First-principles data

1. In4N2AsSb (space group Pmm2), S substituting for As, 1 in 4: HSE06 N(E) within ~0.4 eV of E_F 0.192 states/eV per atom